Computed values

* ligand-exchange pathway from TaI5 + SiH(CH3)3 to TaHI4 + SiI(CH3)3 in the gas phase: ωB97X-D3(BJ) ΔS_r(T = 298 K, P = 1 bar) 13.9 J/(mol K), zero-point energy difference (products minus reactants) 0.6 kJ/mol